Computed values

Formula & Space group & System & Method & Remark & Result & measured \\
\hline
orthorhombic Mg2La4HgSn & Pmmm & - & DFT-r2SCAN & - & lattice constant a 4.277 Å; b 7.440 Å; lattice constant c 7.739 Å; density 6.228 g/cc; nearest-neighbor distance averaged over all atoms 3.405 Å; mean Mg–neighbor distance (14 nearest neighbors) 3.683 Å & - \\
monoclinic ZnCd2In3P3Se3 & Cm & - & DFT-PBEsol & - & ΔHf -0.4 eV atom⁻¹ & - \\
monoclinic SnSi2N4 & P21/m & - & PBEsol+D3 & - & hole conductivity effective mass (directional harmonic mean) 1.227 m0 & - \\
tetragonal NbIr2 & I41/amd & - & PBEsol+DMFT & - & theoretical bandgap 0.0 eV & - \\
V & Im-3m & Mg substituting for V, 1 in 32 & DFT-r2SCAN & - & lattice constant a 2.995 Å; average bond length at the dopant site (8 nearest neighbors) 2.710 Å; relative variation of the volume per atom 1.277 % & - \\
hexagonal Zr6RhBi2 & P-62m & Pb atom occupying a Bi lattice site, substituted fraction x = 1/6 & DFT (LDA) & - & electronic DOS in a window of about ±0.4 eV centered on the Fermi energy 0.946 states/eV per atom & - \\
orthorhombic Cs2RbI3 & Immm & (100) slab, d_slab = 5.3 Å & DFT-r2SCAN & - & E_vac − E_CBM 1.1 eV & - \\
cubic ordered Ta0.75Nb0.25C & Pm-3m & - & PET-OMAD-S (machine-learned potential) & - & G_VRH 148.9 GPa; aggregate Young's modulus Y (VRH) 383.1 GPa; highest phonon frequency at q = 0 for the cell used in the calculation 624.6 cm^-1; mixing energy relative to NbC and TaC in the Fm-3m structure -2.995 meV atom⁻¹; Poisson's ratio (Voigt–Reuss–Hill average) 0.286; polycrystalline longitudinal sound velocity 6.197 km/s & - \\
trigonal Y3PSe2 & P-3m1 & (10-10) slab, d_slab = 13.8 Å & rev-vdW-DF2 & - & electronic DOS in a window of about ±0.2 eV centered on the Fermi energy 0.441 states/eV per atom & - \\
Mg2SeI2 & - & freestanding sheet & DFT-PBEsol & - & ionisation energy 6.1 eV & - \\
cubic CaSiO3 perovskite & Pm-3m & Hf substituting for Ca, 1 in 8 & r2SCAN+D3(BJ) & doubtful: the cell's symmetry or starting geometry may have kept it from a lower structure & substitution energy E_sub 6.6 eV & - \\
monoclinic InGa3N2Sb2 & Cm & (010) slab, d_slab = 7.6 Å & DFT-PBEsol & - & specific surface energy 0.4 J/m^2 & - \\
BeZnSn2As4 & I-4 & (100) surface, 14.3 Å film & HISS+SOC & - & E_vac − E_CBM 3.7 eV & - \\
monoclinic Pb2HgO2Cl2 & C2/m & - & DFT-PBEsol & - & ΔHf -1.0 eV atom⁻¹ & - \\
monoclinic ordered In0.4Al0.6N & C2 & (100) slab, d_slab = 10.9 Å & HISS & - & theoretical minimum direct band gap 2.141 eV & - \\
rhombohedral SrCaPI & R3m & - & PET-OMAD-S+D3(BJ) (machine-learned potential) & - & single-crystal elastic constant C44 25.52 GPa; Poisson's ratio (Voigt–Reuss–Hill average) 0.236 & - \\
trigonal CoIn8 & P31m & neutral vacancy on the In sublattice (next to 1 Co and 8 In), 27-atom supercell, In-rich conditions & DFT-PBEsol & - & E_f 0.7 eV & - \\
Y2Ni2Te & P-6m2 & - & MS1 & - & electronic DOS in a window of about ±0.2 eV centered on the Fermi energy 1.105 states/eV per atom & - \\
trigonal Li2SrO2 & P-3m1 & - & MACE-MPA-0 (machine-learned potential) & - & cell volume per atom 12 Å^3/atom & - \\
orthorhombic YCo2In & Pmma & - & DFT-HSE06 & - & electronic DOS in a window of about ±0.4 eV centered on the Fermi energy 0.333 states/eV per atom; spin polarisation in the vicinity of the Fermi level 23.22 %; highest spin magnetic moment among all atomic sites 2.162 μB & - \\
β-dichromium nitride & P-31m & (10-10) slab, d_slab = 8.2 Å & DFT (LDA) & - & work function φ 4.2 eV & Cr2N (P-31m): work function = 3.45 eV (film, 298 K, ion-plasma coating on steel, glow-discharge cleaned, contact potential difference) \\
rhombohedral CoPt3Ni3 & R3m & (11-20) slab, d_slab = 4.0 Å & GAM & - & work function φ 4.7 eV & - \\
orthorhombic BaAl2Se2Te2 & Cccm & - & MACE-MPA-0 (machine-learned potential) & - & ΔHf -1.1 eV atom⁻¹ & - \\
ZrTaAlC & P63mc & (10-10) surface, 10.9 Å film & DFT-PBEsol & - & work function φ 4.0 eV & - \\
orthorhombic CsHg2InSe4 & I222 & - & DFT-PBEsol & - & incompressibility 15 GPa & - \\
orthorhombic NaH3O2 & Pbca & freestanding sheet, 2-layer slab & HSE06+D3 & doubtful: two programs disagree under rVV10 & theoretical bandgap 5.7 eV & - \\
monoclinic Ga2Al3O8 & C2/m & - & DFT-HSE06 & - & electronic DOS in a window of about ±0.4 eV centered on the Fermi energy 0.284 states/eV per atom & - \\
tetragonal Sc2Zr2Ag & I4/mmm & neutral vacancy on the Zr sublattice, 25-atom supercell, referenced to the pure elements & DFT-PBEsol & - & E_f 2.3 eV & - \\
hcp cobalt & - & - & DFT-PBEsol & - & electronic DOS in a window of about ±0.4 eV centered on the Fermi energy 0.989 states/eV per atom; spin polarisation in the vicinity of the Fermi level -45.50 %; highest spin magnetic moment among all atomic sites 1.639 μB & ordered moment = 1.72 μB (for Co, 0 K, neutron diffraction) \\
tetragonal TiRu6Al5 & I4/mmm & neutral vacancy on the Ru sublattice (next to 6 Al and 2 Ti), 24-atom host supercell & DFT-r2SCAN & doubtful & electronic DOS in a window of about ±0.4 eV centered on the Fermi energy 0.611 states/eV per atom & - \\
Cu2O3 & Fdd2 & - & DFT-PBEsol & - & ΔHf -0.5 eV atom⁻¹ & - \\
monoclinic W3ReSe7Te & Pm & - & HSE06+D3(BJ) & doubtful: it includes the strain energy of another functional's geometry & ΔHf -0.4 eV atom⁻¹ & - \\